Calculated properties

DFT-r2SCAN predicts that Ga3GeO6 (space group Cm) has a cell volume per atom of 10.9 Å³/atom. r²SCAN+rVV10 gives TmTlS2 (space group R-3m) a cell volume per atom of 25.0 Å³/atom. DFT-r2SCAN gives Pd3Ni2 (space group P4/m) a cell volume per atom of 13.4 Å³/atom. r²SCAN+rVV10 predicts that Bi3RhMn (space group Cmmm) has a cell volume per atom of 25.1 Å³/atom. rev-vdW-DF2 gives As2Cl5 (space group P-1) a cell volume per atom of 30.5 Å³/atom. DFT-HSE06 gives HfTiNb4O8N4 (space group P21) a cell volume per atom of 10.6 Å³/atom. r²SCAN+rVV10 gives InAgY2Te4 (space group R3m) a cell volume per atom of 32.4 Å³/atom. DFT-r2SCAN gives Ta2AlO6 (space group P42/mnm) a cell volume per atom of 10.7 Å³/atom.